DFT results

Hg2Zn3Se4Te [R3m], +0.5% biaxial strain in the (0001) plane / DFT-r2SCAN / volume: 26.7 Å³ per atom
Mg2Pd3Sb [P-3m1], +2.4% biaxial strain in the (0001) plane, other dimensions held / DFT-r2SCAN / lowest optical phonon at the zone centre (negative if imaginary): 56.14 cm⁻¹
tetragonal Sc3Ru2Tl [#123] / DFT-r2SCAN / lattice constant a: 3.282 Å / lattice constant c: 10.29 Å / density: 8.111 g/cm³ / mean distance to the nearest neighbour: 2.811 Å / mean distance from Ru to its 8 nearest neighbours: 2.778 Å
Mg3Pt2Au [P4/mmm], -0.75% biaxial strain in the (110) plane / DFT-PBEsol / computed band gap: 0.00 eV
trigonal RbGaAsH [#156] / DFT-HSE06 / volume: 23.1 Å³ per atom
cubic HfFe5 [#216] / DFT-r2SCAN / lowest optical phonon at the zone centre (negative if imaginary): 162.9 cm⁻¹
monoclinic CsAsS2 [#8] / DFT-HSE06 / computed band gap: 1.40 eV
orthorhombic In3P2As [#44] / DFT-r2SCAN / density: 5.004 g/cm³ / mean distance to the nearest neighbour: 2.570 Å / lattice constant a: 4.224 Å / lattice constant b: 12.67 Å / lattice constant c: 5.969 Å / mean distance from the In site to its 4 nearest neighbours: 2.586 Å